At the OFR2 level, Sc₄ZrC₄ (scandium zirconium carbide) (I4/m) shows an electronic density of states near the Fermi level (within about 0.2 eV) of 0.697 states/eV per atom.